Calculations on an O atom (bonded to 2 Ga and 1 Zn; 3.02 Å from the defect) at an O vacancy holding one H (charge +1; as H on metal; the missing O was bonded to 2 Ga and 1 Zn; nearest metals Ga at 1.8 Å, Zn at 2.1 Å, Ga at 2.8 Å, Zn at 2.9 Å and Ga at 3.2 Å) in amorphous gallium-zinc oxide (1:1 Ga:Zn) with r²SCAN (remark: not checked against measurements; a learned potential made the glass; without the cell's charged background, about 0.2 eV higher per unit of positive charge; with the core hole its sign may differ) yield an initial-state chemical shift of the O 1s binding energy from its mean in the defect-free film of 0.59 eV and a change in the atom's initial-state O 1s binding energy on introducing the defect of 0.05 eV.
Calculations on the Al_Si–Zr_Si pair in alpha-quartz silicon dioxide in P3₂21 (charge 0, spin 1/2, about C1 symmetry, nucleus: O with 2 Si at 1.61 to 1.62 Å, 4.75 Å from the atom with the most spin) with PBEsol on HSE06 geometries (remark: HSE06, which gave the structure, may spread the hole too far) yield a Fermi contact hyperfine coupling a_iso of ¹⁷O of -0.11 MHz, an axial component of the ¹⁷O hyperfine tensor, (A∥ − A_iso)/2 of -7.38 MHz, a ¹⁷O CQ of -4.58 MHz and a Voronoi spin population of the atom of 0.044 electrons.